Calculated properties

crystal  space group  functional  density-of-states ratio g(EF)/⟨g(E)⟩ (average taken on the emptier side)
Ho2Th  R-3m, rhombohedral  r2SCAN  0.894